a single palladium atom on the (0001) face of ruthenium was studied in transition-state theory on r2SCAN+rVV10 (remark: this method missed its lab check on barriers; the program warned about an electronic state; only a scale, as the barrier is under 3 kT), where its surface-diffusion hop rate per path, lowest-barrier direction, 400 °C equals 1.1e+11 s⁻¹.
Within transition-state theory on PBEsol with r2SCAN+rVV10's prefactor, a single Mn atom adsorbed on Cu(110) at a biaxial strain of −1.5% (remark: not checked against measurements) is found to have a surface-diffusion hop rate per path, lowest-barrier direction, 25 °C of 2.2e+09 s⁻¹, a surface-diffusion hop rate per path, lowest-barrier direction, 100 °C of 8.5e+09 s⁻¹, a surface-diffusion hop rate per path, lowest-barrier direction, 250 °C of 4e+10 s⁻¹ and a surface-diffusion hop rate per path, lowest-barrier direction, 400 °C of 9.6e+10 s⁻¹.